cubic ZnCoRuTa (space group No. 216), neutral tantalum antisite on the cobalt site (TaCo), supercell of 32 atoms | PBEsol | DOS within ~0.4 eV of EF: 0.450 states/eV per atom
CuHfP2 (space group P4/nmm) | vdW-DF3-opt2 | DOS within ~0.4 eV of EF: 0.283 states/eV per atom
tetragonal AgLaMgSi2 (space group No. 119), neutral silver antisite on the lanthanum site (AgLa), supercell of 25 atoms | r2SCAN | DOS within ~0.4 eV of EF: 0.289 states/eV per atom
orthorhombic MnTi2CrZr2 (space group No. 63) | PBEsol | DOS within ~0.4 eV of EF: 1.099 states/eV per atom | Voigt–Reuss–Hill shear modulus: 34.99 GPa | isotropic Young's modulus in the Voigt–Reuss–Hill (VRH) scheme: 97.17 GPa | maximum phonon frequency at Γ (simulation cell): 313.5 cm⁻¹ | Poisson's ratio (Voigt–Reuss–Hill average): 0.389 | polycrystalline longitudinal elastic wave velocity vl: 5.389 km s⁻¹
trigonal Zr5Te6 (space group No. 164), substitutional potassium on the zirconium site (KZr) (site 1 of 4), 1 of 15 replaced | r2SCAN+SOC | DOS within ~0.4 eV of EF: 0.661 states/eV per atom
YNi11Si (space group C2/m), neutral Y-on-Ni antisite (next to 12 Ni, 1 Si and 1 Y), 26-atom cell | PBEsol | DOS within ~0.4 eV of EF: 1.195 states/eV per atom | M_tot per cell: 0.000 Bohr magnetons | maximum site-projected spin moment: 0.000 Bohr magnetons
orthorhombic Al12WNb2Ti (space group No. 35), neutral aluminum vacancy (VAl) (next to 8 Al, 3 Nb and 1 W), supercell of 48 atoms | HSEsol | DOS within ~0.4 eV of EF: 0.221 states/eV per atom
hexagonal Zr5BSn3 (space group No. 193), neutral tin vacancy (VSn), supercell of 36 atoms | optB86b-vdW | DOS within ~0.4 eV of EF: 0.688 states/eV per atom
orthorhombic SnZn5Ca3Li3 (space group No. 44) | r2SCAN | DOS within ~0.4 eV of EF: 0.451 states/eV per atom | maximum phonon frequency at Γ (simulation cell): 370.0 cm⁻¹
tetragonal In2ZnRh2 (space group No. 127), neutral zinc antisite on the indium site (ZnIn), supercell of 30 atoms | HSE06 | DOS within ~0.4 eV of EF: 0.306 states/eV per atom
Li3BaNb4O12 (space group Im-3), neutral Nb vacancy, 40-atom cell | HSE06 | DOS within ~0.4 eV of EF: 0.555 states/eV per atom
rhombohedral Mo8SrC9 (space group No. 160), dopants on nearby sites | HSE06 | DOS within ~0.4 eV of EF: 0.282 states/eV per atom
monoclinic MoW2TaGe8 (space group No. 6), neutral germanium vacancy (VGe) (site 5 of 8), supercell of 24 atoms | AM05 | DOS within ~0.4 eV of EF: 0.364 states/eV per atom
CaCuSb (space group P63/mmc), Sr substituting for Ca, 1 in 8 | r2SCAN | DOS within ~0.4 eV of EF: 0.193 states/eV per atom
tetragonal BiY2O2 (space group No. 139) | r2SCAN | DOS within ~0.4 eV of EF: 0.117 states/eV per atom
hexagonal Rh6CaBaGe4 (space group No. 191) | SCAN (remark: doubtful) | DOS within ~0.4 eV of EF: 0.389 states/eV per atom
Ce3Pt4Ge2Si2 (space group Immm) | PBEsol (remark: doubtful: the average over energy may be far from the value at the Fermi level itself, and can even change the other way) | DOS within ~0.4 eV of EF: 2.516 states/eV per atom | spin polarization near the Fermi level: 15.35 %
monoclinic Zn2Cu9Zr (space group No. 12), neutral copper vacancy (VCu) (site 2 of 3), supercell of 36 atoms | r2SCAN | DOS within ~0.4 eV of EF: 0.481 states/eV per atom
HfIrAl5 (space group P4/mmm), neutral Hf-on-Ir antisite, 56-atom cell | HSE06 | DOS within ~0.4 eV of EF: 0.301 states/eV per atom
trigonal CV2 (space group No. 164) | rev-vdW-DF2 | DOS within ~0.4 eV of EF: 0.655 states/eV per atom
orthorhombic Rh4Y2MgP3 (space group No. 21), substitutional antimony on the phosphorus site (SbP) (8-fold site), 1 of 9 replaced | vdW-DF2 | DOS within ~0.4 eV of EF: 0.482 states/eV per atom
orthorhombic Sn4InSr (space group No. 71) | HSEsol | DOS within ~0.4 eV of EF: 0.368 states/eV per atom
monoclinic Sc2MgBr6 (space group No. 12), neutral scandium interstitial (Sc_i), supercell of 27 atoms | HSE06+D3(BJ) | DOS within ~0.4 eV of EF: 0.216 states/eV per atom
Y4Se3S (space group Pm-3m) | optB88-vdW (remark: doubtful: the average over energy may be far from the value at the Fermi level itself, and can even change the other way) | DOS within ~0.4 eV of EF: 0.501 states/eV per atom